Crystal  Symmetry  Case  Functional  Remark  Result
ordered Sn0.1Si0.4Ge0.5  Imm2, orthorhombic  -  SevenNet-0 (machine-learned potential)  without LO-TO splitting  highest optical phonon frequency at Γ 382 cm^-1
Sn3STe2  P-3m1  -  DFT (PBE)  -  E_f -0.31 eV atom⁻¹
Ge5Si  Imm2, orthorhombic  -  DFT (PBEsol)  -  min. optical phonon freq. at Γ (imag. as negative) 75.48 cm^-1
HfSrSe6  -  nanosheet  DFT (PBEsol)  -  density of states within about 0.2 eV of the Fermi energy 0.323 states/eV per atom
Ga2Al5N7  R3m, rhombohedral  -  DFT-LDA  -  conduction-band effective mass 0.39 mₑ
Pt2Ti2GeSi  R3m, rhombohedral  -  DFT (PBE)  -  E_f -0.89 eV atom⁻¹
L12 Ru3Nb  -  -  DFT (PBEsol)  -  volume per atom 14.3 Å³/atom
SnGeSe2  Pmc21  -  rVV10  -  G_VRH 15.30 GPa; VRH-averaged elastic modulus E 38.98 GPa; VRH Poisson's ratio 0.274